DFT results

At the GGA-PBEsol level, BaSrCa$_2$Sn$_2$ (space group Pmn2$_1$) shows a BaCaSn–SrCaSn mixing energy (Pnma endmembers as reference) of 2.542 meV atom⁻¹.
According to HSE, BaSr$_3$Ca$_4$Sn$_4$ (space group Pm) has a BaCaSn–SrCaSn mixing energy (Pnma endmembers as reference) of 2.761 meV atom⁻¹.